First-principles data

YLiGe (space group P-62m); r2SCAN+rVV10; net magnetization: 0.00 μB/atom
AgTh4Se3 (space group I4/mmm); r2SCAN+rVV10; net magnetization: 0.00 μB/atom
CoNb3S6 (space group P6322); r2SCAN meta-GGA; net magnetization: 0.00 μB/atom
Au4Ga3Sb3 (space group P3m1); r2SCAN meta-GGA; net magnetization: 0.00 μB/atom
Ba24Sc23SbO60 (space group Pm); r2SCAN meta-GGA; net magnetization: 0.00 μB/atom
Rh48W15Y (space group Fmm2); r2SCAN meta-GGA; net magnetization: 0.00 μB/atom
Ga2ZnLi6 (space group Cmcm); r2SCAN meta-GGA; net magnetization: 0.00 μB/atom
Ti2GeO6 (space group Ibam); r2SCAN+rVV10; net magnetization: 0.00 μB/atom